First-principles data

At the r2SCAN level, Cu₂NiCo₃ [P4mm, tetragonal] (biaxially strained by +0.5% in the (001) plane) shows an average DOS within approximately ±0.2 eV of the Fermi level of 0.650 states/eV per atom, a spin polarization ratio near the Fermi energy of -58.26 %, a largest single-site spin moment (m_max) of 1.934 Bohr magnetons, a ΔE vs. the undeformed cell of 0.392 meV atom⁻¹ and a mean biaxial stress (tension positive) of 1.234 GPa. According to LDA, Pt₇Co₂ [P-31m, trigonal] has an average DOS within approximately ±0.2 eV of the Fermi level of 1.203 states/eV per atom, a spin polarization ratio near the Fermi energy of -37.18 % and a largest single-site spin moment (m_max) of 1.969 Bohr magnetons. According to LDA, GaPbNb₄C₂ [P-6m2, hexagonal] has an average DOS within approximately ±0.2 eV of the Fermi level of 0.456 states/eV per atom. At the HSE06 level, InSc₂Se [R3m, rhombohedral] (in the unit cell of Sc₂InS) shows an average DOS within approximately ±0.2 eV of the Fermi level of 0.422 states/eV per atom and a ⟨v_F⟩ of 4.763 10⁵ m/s. According to optB88-vdW, Co5Ga3 [Cmmm] has an average DOS within approximately ±0.2 eV of the Fermi level of 1.114 states/eV per atom, a spin polarization ratio near the Fermi energy of -38.83 % and a largest single-site spin moment (m_max) of 1.603 Bohr magnetons. At the r2SCAN+rVV10 level, Nb5MoCo4 [P4/mmm] (-1.5% biaxial strain in the (001) plane) shows an average DOS within approximately ±0.2 eV of the Fermi level of 1.141 states/eV per atom. According to r2SCAN, GaZnMg [I4mm, tetragonal] has an average DOS within approximately ±0.2 eV of the Fermi level of 0.368 states/eV per atom. At the vdW-DF3-opt1 level, KPbTa2O6 [Fm-3m] shows an average DOS within approximately ±0.2 eV of the Fermi level of 0.252 states/eV per atom. According to BEEF-vdW, Zn₃AuCd₂ [R-3m, rhombohedral] ((0001) plane strained biaxially by +2%, remaining dimensions unchanged) has an average DOS within approximately ±0.2 eV of the Fermi level of 0.262 states/eV per atom. According to LDA, Ag₂Pd₃ [P4/mmm, tetragonal] ((001) plane strained biaxially by +2%, remaining dimensions unchanged) has an average DOS within approximately ±0.2 eV of the Fermi level of 0.897 states/eV per atom. At the SG4 level, V₄Ta₃Hf [P4/mmm, tetragonal] shows an average DOS within approximately ±0.2 eV of the Fermi level of 1.798 states/eV per atom. At the optB88-vdW level, GaNiTi [P-62m, hexagonal] shows an average DOS within approximately ±0.2 eV of the Fermi level of 0.674 states/eV per atom. According to PBEsol, hexagonal diterbium trioxide (biaxially strained by +1% in the (0001) plane) has an average DOS within approximately ±0.2 eV of the Fermi level of 2.576 states/eV per atom, a spin polarization ratio near the Fermi energy of -100 %, a largest single-site spin moment (m_max) of 5.811 Bohr magnetons, a ΔE vs. the undeformed cell of 2.293 meV atom⁻¹ and a mean biaxial stress (tension positive) of 2.640 GPa. According to MS1, La2Ni4CoSi3 [P-4m2] has an average DOS within approximately ±0.2 eV of the Fermi level of 0.734 states/eV per atom, a spin polarization ratio near the Fermi energy of -5.48 % and a largest single-site spin moment (m_max) of 1.851 Bohr magnetons. According to r2SCAN, Bi₂La [P4/nmm, tetragonal] has an average DOS within approximately ±0.2 eV of the Fermi level of 0.764 states/eV per atom. According to r2SCAN, InPd₃Ag₃Sb [Imm2, orthorhombic] (biaxially strained by -2.4% in the (010) plane) has an average DOS within approximately ±0.2 eV of the Fermi level of 0.364 states/eV per atom, a ΔE vs. the undeformed cell of 12.54 meV atom⁻¹ and a mean biaxial stress (tension positive) of -4.866 GPa. According to r2SCAN, ZrAu3 [Pmmn] has an average DOS within approximately ±0.2 eV of the Fermi level of 0.486 states/eV per atom. At the PBEsol level, In₃Sc₅ [P4/mmm, tetragonal] shows an average DOS within approximately ±0.2 eV of the Fermi level of 1.063 states/eV per atom. According to r2SCAN, Y₃Sc₄Te [Cmmm, orthorhombic] has an average DOS within approximately ±0.2 eV of the Fermi level of 1.389 states/eV per atom. At the r2SCAN level, Al₂CuAgAu₄ [R-3m, rhombohedral] (+2.25% shear, axes [11-20] and [1-100]) shows an average DOS within approximately ±0.2 eV of the Fermi level of 0.247 states/eV per atom, a ΔE vs. the undeformed cell of 1.045 meV atom⁻¹ and a τ_shear of 0.953 GPa. At the WC level, In₂Au₃PdCa₂ [P3m1, trigonal] shows an average DOS within approximately ±0.2 eV of the Fermi level of 0.479 states/eV per atom. According to TASK, Ti₂ReS₂Se₄ [P3m1, trigonal] has an average DOS within approximately ±0.2 eV of the Fermi level of 0.426 states/eV per atom. At the WC level, In₅LiLa [P4/mmm, tetragonal] shows an average DOS within approximately ±0.2 eV of the Fermi level of 0.438 states/eV per atom. According to PBEsol, Cu₆RuNi [P4/mmm, tetragonal] has an average DOS within approximately ±0.2 eV of the Fermi level of 0.896 states/eV per atom. At the r2SCAN-L level, Cu₃Co₂Mo₃ [R32, rhombohedral] shows an average DOS within approximately ±0.2 eV of the Fermi level of 0.994 states/eV per atom. At the optB88-vdW level, TaCrMo₂N₄ [P-3m1, trigonal] (in the unit cell of Mo₂CrRuN₄) shows an average DOS within approximately ±0.2 eV of the Fermi level of 0.469 states/eV per atom. According to LDA (VWN), AlPbZnZr [Pmmm, orthorhombic] has an average DOS within approximately ±0.2 eV of the Fermi level of 0.476 states/eV per atom. According to r2SCAN+SOC, Ta4NbC5 [I4/m] has an average DOS within approximately ±0.2 eV of the Fermi level of 0.311 states/eV per atom. At the TASK level, SnFe₂ [P-3m1, trigonal] shows an average DOS within approximately ±0.2 eV of the Fermi level of 0.768 states/eV per atom, a spin polarization ratio near the Fermi energy of -69.98 % and a largest single-site spin moment (m_max) of 2.979 Bohr magnetons. At the LAK level, Ni₂Ti₄Si₃Ge [Amm2, orthorhombic] shows an average DOS within approximately ±0.2 eV of the Fermi level of 0.515 states/eV per atom. At the PBEsol+SOC level, BiBaN₃ [Pm-3m, cubic] shows an average DOS within approximately ±0.2 eV of the Fermi level of 1.107 states/eV per atom. At the optB88-vdW level, Sb₂Ga₂Se₃Te₃ [P2/m, monoclinic] shows an average DOS within approximately ±0.2 eV of the Fermi level of 0.352 states/eV per atom.